formula  system  method  remark  diffusion jump length λ [Å]  maximum net displacement of a glass atom in the jump over the barrier [Å]  diffusion barrier of that individual hop from its less stable site, with coarser settings [eV]  energy barrier for that single jump from its lower-energy side at coarser settings [eV]
densified a-SiO2  one Ar atom, in the ring of 9 Si and 9 O forming one cell's limiting constriction, whose centre lies 1.99 Å from the nearest atom of the undistorted network, shortest contact 2.54 Å for Ar···O  r2SCAN+rVV10  the glass is a bond-switching model  8.5  0.7  0.94  2.12